HSE06-D3(BJ)//r2SCAN+rVV10 run on β-Si3N4(0001) with 6.0 NH2 and 6.0 NH per nm², reaction N-Zr(NH2)2(NMe2)* + NH3 → N-Zr(NH2)3* + HNMe2 (co-reactant's ligand exchange; following N-H* + Zr(NMe2)4 → N-Zr(NMe2)3* + HNMe2 and then N-Zr(NMe2)3* + NH3 → N-Zr(NH2)(NMe2)2* + HNMe2 and then N-Zr(NH2)(NMe2)2* + NH3 → N-Zr(NH2)2(NMe2)* + HNMe2; the grafted Zr is bonded to one N, one NH and one NH2 of the surface), 1.50 nm² cell finished: lowest unoccupied energy level of the product slab with respect to vacuum, without any gaseous by-product = -1.00 eV